First-principles data

When a Ga atom (bonded to 4 O at 1.83 to 1.86 Å) in non-crystalline In–Ga–Zn oxide with [In]:[Ga]:[Zn] = 2:3:1 (undefected host, quenched structure no. 8) is calculated with LAK on r²SCAN geometries (remark: such values missed their lab check; a learned potential made the glass), the quadrupole coupling C_Q of ⁷¹Ga is 10.2 MHz. When a pair made of a vacant O site and Mg incorporated on the Zr sublattice in baddeleyite (ZrO2) (charge -1, spin 1/2, on the O site with 3 Zr at a mean 2.09 Å, about C1 symmetry, nucleus: Zr with 6 O at 2.05 to 2.26 Å, 3.43 Å from the atom with the most spin) is calculated with DD-PBE0 on HSE06 geometries (remark: hardly checked against measurements for such a metal; the orbital term is left out, and may be large; the isotropic part lacks core polarization), the axial ⁹¹Zr hyperfine coupling b (A∥ = a + 2b) is -11.9 MHz. When a Zn atom (bonded to 4 O; 2.89 Å from the defect) at an O vacancy (charge 0; the missing O was bonded to 2 In and 1 Zn; nearest metals In at 1.6 Å, Zn at 1.6 Å, In at 2.1 Å, Zn at 2.9 Å and Zn at 3.2 Å) in a-In-Zn-O (cation ratio In:Zn = 1:2) is calculated with HSE06 on r²SCAN geometries (remark: such values missed their lab check; a learned potential made the glass), the quadrupole coupling C_Q of ⁶⁷Zn is -20.3 MHz. When the Al(CH3)F2/Rh(100) adsorption system is calculated with optB88-vdW//rev-vdW-DF2 (remark: the same calculation in rev-vdW-DF2 missed its lab check; some starts fell apart, so it may be short-lived), the adsorption energy (negative if bound) is -1.31 eV and the formation energy (against Al(s), CH4(g), HF(g) and H2(g)) is -3.66 eV. We ran LAK on r²SCAN geometries on an In atom (bonded to 5 O; 3.31 Å from the defect) at an O vacancy with one H 2.5 Å away (charge -1; as H on metal; the missing O was bonded to 1 In and 2 Zn; the metals nearest to the vacant site are Zn at 1.2 Å, In at 1.9 Å, Zn at 2.8 Å, Ga at 3.1 Å and Ga at 3.4 Å) in low-density a-InGaZnO4 model with ρ = 5.24 g·cm⁻³ (remark: such values missed their lab check, which had only other elements; a learned potential made the glass; metals trap two of the electrons, and in HSE06 such forms are almost never as stable as charge +1) and found that its quadrupole coupling C_Q of ¹¹⁵In is 41 MHz. When an In atom (bonded to 6 O; 3.96 Å from the defect) at interstitial H (charge +1; as a hydroxyl; nearest metals In at 2.6 Å, In at 2.7 Å, In at 2.8 Å, In at 2.9 Å and In at 2.9 Å) in amorphous In2O3 is calculated with DFT (r2SCAN) (remark: not checked against measurements; a learned potential made the glass; without the cell's charged background, about 0.2 eV higher per unit of positive charge; with the core hole its sign may differ), the initial-state In 1s binding-energy shift (relative to its element's mean in the defect-free film) is 0.23 eV and the initial-state In 1s binding-energy shift (relative to the same atom without the defect) is 0.05 eV. When a pair made of a C self-interstitial and a substitutional Sn atom in cubic diamond (C) (charge -2, Cs symmetry, further mode above the host's phonon bands: the only one calculated, largest on a C with 4 C as neighbours) is calculated with DFT (r2SCAN) (remark: the defect has a further local mode, which wasn't calculated), the harmonic wavenumber is 2907 cm-1. When a Ga atom (bonded to 4 O at 1.81 to 1.86 Å) (the lower in coupling of 2 such) in a-Ga-Zn-O (cation ratio Ga:Zn = 5:1) (undefected host, quenched structure no. 5) is calculated with r²SCAN with semicore states (remark: such values missed their lab check; a learned potential made the glass), the quadrupole coupling C_Q of ⁷¹Ga is -11.9 MHz. When the initially bare TiO2-terminated tetragonal SrTiO3(001) surface with 2 Cl in place of each of 0.8 O per nm² (cell area 1.21 nm²) is calculated with HSE06//r²SCAN+rVV10, the highest occupied level of the slab's upper half (relative to vacuum) is -7.28 eV and the lowest unoccupied level of the slab's upper half (relative to vacuum) is -4.15 eV. When interstitial Ga near the interface of amorphous HfO2 on amorphous In3GaZn2O8 (0.1 Å into the amorphous HfO2 from interface 2, bonded to 5 O at charge +3, Fermi level at the VBM of amorphous In3GaZn2O8, against α-Ga) is calculated with hybrid DFT (HSE06) (remark: one site in one model; includes a wider rearrangement of the stack; not converged with the cell's size; a hybrid's energy for a metal is a doubtful reference; not checked against measurements), the formation energy (charge +3) is -8.27 eV. When the reactant complex of the gas-phase protolysis Ir(acac)(CO)2 + (CH3)2NNH2 → Ir(CH3N(CH3)NH)(CO)2 + Hacac (singlet; Hacac: acetylacetone (enol), acac: acetylacetonate) is calculated with ωB97X-D3(BJ), the Ir-O distance (bond that the reaction breaks) is 2.04 Å, the Ir-O Mayer bond order (bond that the reaction breaks) is 0.95, the H-N distance (bond that the reaction breaks) is 1.02 Å, the H-N Mayer bond order (bond that the reaction breaks) is 0.99, the Ir-N distance (bond that the reaction forms) is 4.19 Å and the Ir-N Mayer bond order (bond that the reaction forms) is 0.00. When the in-layer Ru interstitial defect in free-standing ML 2H-MoS2 is calculated with r²SCAN+rVV10 (remark: the same atoms are lower as another defect; such values missed their lab check), the transition level above valence band (+1/0) is 0.26 eV, the transition level below conduction band (+1/0) is 1.51 eV, the transition level relative to the vacuum level (+1/0) is -5.90 eV, the transition level above valence band (0/-1) is 2.35 eV, the transition level below conduction band (0/-1) is -0.58 eV and the transition level relative to the vacuum level (0/-1) is -3.81 eV. When vacancy-mediated Ca diffusion in tetragonal Ir1 O2 (P42/mnm) (substitutional on the Ir site, paired with V_Ir) is calculated with optB86b-vdW on r²SCAN geometries (remark: the same calculation in r2SCAN missed its lab check; a structure wasn't relaxed in its final electronic state), the activation energy of diffusion at a fixed vacancy concentration is 4.36 eV. We ran DFT (PBEsol) on antipolar orthorhombic (Pbca) Hf0.5Zr0.5O2 with Be on 3.12% of the cation sites and compensating vacancies on 1.56% of the O sites (clamped to the polar phase's (001) plane at 0% biaxial strain, in its own lowest orientation, one quasi-random Zr16Hf15BeO63 cell) (remark: not checked against measurements) and found that its shortest edge of the pseudocubic cell is 5.010 Å, its middle edge of the pseudocubic cell is 5.033 Å and its longest edge of the pseudocubic cell is 5.237 Å. We ran transition-state theory on r²SCAN+rVV10 on the reaction As-Se + HCl → As-Cl + H-Se of one molecule with one As-Se bond in As2Se3 glass (one site chosen for a low-lying TS, d(As–Se) = 2.42 Å, ∠As–Se–As = 105°, 3 Se on the attacked As, 2 As on the leaving Se) (remark: not checked against measurements; a learned potential made the glass; the attacked bond doesn't fully break; no tunnelling or back reaction) and found that its log10 of the prefactor in s⁻¹ (including the zero-point term, 25 °C) is 12.9, its log10 of the rate constant in s⁻¹ (once the molecule is beside the bond, 400 °C) is 7.9, its log10 of the rate per bond in s⁻¹ (in equilibrium with the gas at 1 bar, 400 °C) is 3.4, its log10 of the prefactor in s⁻¹ (including the zero-point term, 400 °C) is 12.9, its log10 of the rate constant in s⁻¹ (once the molecule is beside the bond, 900 °C) is 10.0 and its log10 of the rate per bond in s⁻¹ (in equilibrium with the gas at 1 bar, 900 °C) is 4.5. We ran DFT (r2SCAN) on a pair made of S incorporated on the N sublattice and Ge incorporated on the Al sublattice in Al1 N1 (charge -2, atom: S with 3 Al at 2.20 to 2.25 Å and 1 Ge at 2.32 Å, part of the defect) and found that its Bader charge of S (ground state) is -1.58 e. When interstitial H near the interface of HfO2 on In-terminated InP(001) (4.5 Å into the InP from interface 2, the lower cation-terminated (001) face of InP against HfO2, bonded to 1 H at charge +1, bonded to 1 In at charge -1, Fermi level at the VBM of InP, against H2 molecules) is calculated with HISS (remark: one site in one model; the defect moves or rebonds away from this site; its depth differs with its charge; not checked against measurements), the formation energy (charge +1) is -1.83 eV. We ran PBEsol on HSE06 geometries on the Bi–vacancy pair (E center) in Ge (at the measured lattice, charge 0, spin 1/2, about Cs symmetry, nucleus: Ge with 4 Ge at 2.44 to 2.46 Å, 4.18 Å from the atom with the most spin, mean of 2 alike) (remark: probably depends on the cell's size; sensitive to the k-mesh; rough, as it's sensitive to the k-mesh; the isotropic part lacks core polarization) and found that its isotropic ⁷³Ge hyperfine coupling a is -3.21 MHz and its axial ⁷³Ge hyperfine coupling b (A∥ = a + 2b) is -0.92 MHz. We ran hybrid DFT (HSE06) on Bi incorporated on the Ti sublattice in anatase (TiO2) (spin state with total moment 0 μB for defect charge +1 and 1 μB for defect charge 0) (remark: one charge is never the lowest (negative U)) and found that its transition level above valence band (+1/0) is 2.93 eV and its transition level below conduction band (+1/0) is 0.75 eV. We ran r²SCAN+rVV10 on the band of the O-H stretch of hydrogen-bonded OH bonded to Si (one mode per cell) at the reacting site before the step Hf-O-H* + Ti(OMe)4 → Hf-O-Ti(OMe)3* + MeOH (earlier: HfCl4 binds at O-H and loses Cl as HCl, then H2O replaces the grafted group's Cl with OH, releasing HCl (three times)) on (101)-oriented alpha-cristobalite SiO2 with 4.9 Q3 Si-OH surface sites per nm² (simulation cell of 1.6 nm²) and found that its mean length of the stretching bonds is 0.982 Å, its Cartesian force constant between the bond's two atoms (along the bond) is 39.9 eV/Å² and its hydrogen-bond length from H to O is 1.77 Å. We ran hybrid DFT (HSE06) on a pair made of Y incorporated on the Hf sublattice and C incorporated on the O sublattice in ordered Hf0.5Zr0.5O2 (Pc) (ordered alloy, lowest-energy configuration for each charge state) (remark: the pair may not be bound; the supercell may bias an open shell's anisotropy; not checked against measurements) and found that its slope of the formation energy with tensile biaxial strain in the (001) plane (charge -2, Fermi level at the valence band top) is -233 meV/% and its slope of the formation energy with tensile strain under uniaxial stress along [100] (charge -2, Fermi level at the valence band top) is -31 meV/%. We ran hybrid DFT (HSE06) on the V_O + 2H defect close to the Al2O3/GaN(0001) interface (0.8 Å deep in a-Al2O3 on Ga-face GaN (0001), interface 1) (remark: one site in one model; a lower structure may be missing; not checked against measurements) and found that its passivation reaction energy (negative if exothermic) exchanging atoms with H2 molecules (Fermi level at mid-gap of GaN) is -0.56 eV. We ran DD-RSH-CAM on Fe in an interstitial position in tetragonal ordered AlSb0.5As0.5 (P-4m2) (atomically ordered alloy) (remark: a lower state may be missing; this method missed its lab check on levels) and found that its emission width at 300 K (hole capture at charge +1) is 0.24 eV. We ran optB88-vdW//rev-vdW-DF2 on the reaction Al(CH3CH(CH2)CH3)2F* → Al(CH3CH(CH2)CH3)2* + F* on Al-terminated NiAl(100) (remark: the same calculation in rev-vdW-DF2 missed its lab check) and found that its activation barrier from the adsorbed reactant is 0.49 eV and its energy of the transition state relative to the gas-phase reactant is -2.07 eV.